Computed values

Within CCSD(T)//ωB97X-D3(BJ), the electron-induced heterolytic cleavage CHF=CH → C₂HF⁺ + H⁻ in the gas phase (parent molecule: 2-fluorovinyl radical) (remark: not checked against measurements) is found to have a thermochemical threshold energy at 0 K of 12.50 eV.
Within B2GP-PLYP-D3(BJ)//ωB97X-D3(BJ), dissociative electron attachment to gas-phase TaCl₄(O₂CH) yielding Cl⁻ and TaCl₃(O₂CH) (remark: not checked against measurements) is found to have a thermochemical threshold energy at 0 K of 0.46 eV.
the gas-phase dissociative electron attachment e⁻ + AlMe2Cl → AlMe2 + Cl⁻ was studied in PBE0-D3(BJ)//ωB97X-D3(BJ) (remark: not checked against measurements), where its thermochemical threshold energy at 0 K equals 1.63 eV.
Within ωB97M-V//ωB97X-D3(BJ), the gas-phase dissociative electron attachment e⁻ + HfF4(PMe3) → HfF3(PMe3) + F⁻ (remark: not checked against measurements) is found to have a thermochemical threshold energy at 0 K of 3.66 eV.
Within PBE0-D3(BJ)//ωB97X-D3(BJ), dissociative electron attachment to gas-phase MoO₂Cl₂(OH₂) yielding Cl⁻ and MoO₂Cl(OH₂) (remark: not checked against measurements) is found to have a thermochemical threshold energy at 0 K of 0.01 eV.
Within PBE0-D3(BJ)//ωB97X-D3(BJ), the gas-phase dissociative ionization e⁻ + ZnMe(NC4H8) → Zn(NC4H8)⁺ + CH3 + 2 e⁻ (ligand: pyrrolidino) (remark: not checked against measurements) is found to have a thermochemical threshold energy at 0 K of 10.00 eV.
Within CCSD(T)//ωB97X-D3(BJ), the gas-phase dissociative ionization e⁻ + AlH2(OiPr) → AlH(OiPr) + H⁺ + 2 e⁻ (remark: not checked against measurements) is found to have a thermochemical threshold energy at 0 K of 17.20 eV.
Cl⁺ fragment ion production via e⁻ + CuCl(OH) → Cu(OH) + Cl⁺ + 2e⁻ in the gas phase was studied in B2GP-PLYP-D3(BJ)//ωB97X-D3(BJ) (remark: not checked against measurements; the double hybrid and the other functionals disagree), where its thermochemical threshold energy at 0 K equals 15.24 eV.